Calculated properties

According to RPBE//r2SCAN+rVV10, the ligand transfer F* + SiCl4 → Cl* + SiFCl3, which hands Cl to a top Ga atom (originally bonded to 5 F; already with 2 Cl in place of as many F) on GaF3(01-12) at its fivefold site (2.01 nm² cell) (remark: not checked against measurements) has an adsorption energy before reaction (negative if bound) of 0.44 eV.
According to HSE06-D3(BJ)//r2SCAN+rVV10, the reaction AsH2* → AsH* + H* (decomposition of an adsorbed fragment; the group's H moves to a surface Ge atom that is two bonds from its site, and its As atom bonds to a surface Ge atom that is two bonds from its site) at the two atoms of one dimer (Ge-AsH2 and Ge-H) on otherwise clean Si(001)-2×1, with its top layer of Ge (2.36 nm² cell) (remark: r2SCAN+rVV10 missed its lab check on barriers; a bare dimer is flat rather than buckled in some state; a spin crossing wasn't calculated; a state with two lone dangling bonds may have a lower, spin-polarized form; its electronic state is in doubt) has an activation barrier of 0.97 eV and a reverse barrier of 0.87 eV.
According to r2SCAN, the N-Zn pair (N$_\text{O}$–Zn$_\text{Sn}$) in rutile SnO$_{2}$ [P4$_{2}$/mnm] (charge +2, C1 symmetry, local vibrational mode: the 2nd highest of 2 found about its light atoms, an asymmetric O-N-O stretch) (remark: its lab check passed, but had no case like this) has a harmonic wavenumber of 827 cm-1 and a harmonic wavenumber (¹⁵N in place of ¹⁴N at the defect's N) of 814 cm-1.
According to HSE06, the B-Cd pair (B$_\text{Ga}$–Cd$_\text{Ga}$) in alpha-GaN (charge 0, spin 1/2, about C1 symmetry, nucleus: N with 1 B at 1.65 Å and 3 Ga at 2.00 to 2.01 Å, 2.51 Å from the atom with the most spin) has an isotropic ¹⁴N hyperfine coupling a of 13.0 MHz, an axial ¹⁴N hyperfine coupling b (A∥ = a + 2b) of 4.56 MHz, a quadrupole coupling eQVzz/h of ¹⁴N of 1.01 MHz, a field-gradient asymmetry η of 0.36, a net spin on the atom (in its Voronoi cell) of 0.085 electrons and a net s spin on the atom (in its PAW sphere) of 0.006 electrons.